DFT results

freestanding (001)-oriented monoclinic HfO$_{2}$ (P21/c) thin film with a thickness of 4 cation layers, in-plane lattice relaxed, with areas as cut, bare by r2SCAN+rVV10 (remark: not checked against measurements; the film left that phase as it relaxed, and what it became depends on the search) => separation of cation layers 1 and 2 (layer 1 outermost, mean of the two faces) 2.409 Å, separation of cation layers 2 and 3 (layer 1 outermost, mean of the two faces) 2.868 Å
free-standing (010) slab of nonpolar orthorhombic (Pbcn) ZrO$_{2}$ with 2 cation layers, indexed on a 5.0 × 5.6 × 5.2 Å cell, bare by r2SCAN+rVV10 (remark: not checked against measurements; the Pbcn crystal isn't quite a minimum; the film left that phase as it relaxed, and what it became depends on the search) => separation of cation layers 1 and 2 (layer 1 outermost, mean of the two faces) 2.709 Å
freestanding (011)-oriented monoclinic Hf$_{0.5}$Zr$_{0.5}$O$_{2}$ (P21/c) thin film with a thickness of 8 cation layers, Hf and Zr in alternate planes, at -1.5% biaxial strain, bare by r2SCAN+rVV10 (remark: not checked against measurements) => interlayer spacing between cation layers 1 and 2 (numbered from the surface with the higher vacuum level) 1.422 Å, interlayer spacing between cation layers 2 and 3 (numbered from the surface with the higher vacuum level) 2.180 Å, interlayer spacing between cation layers 3 and 4 (numbered from the surface with the higher vacuum level) 1.581 Å, interlayer spacing between cation layers 4 and 5 (numbered from the surface with the higher vacuum level) 2.147 Å, interlayer spacing between cation layers 5 and 6 (numbered from the surface with the higher vacuum level) 1.573 Å, interlayer spacing between cation layers 6 and 7 (numbered from the surface with the higher vacuum level) 2.177 Å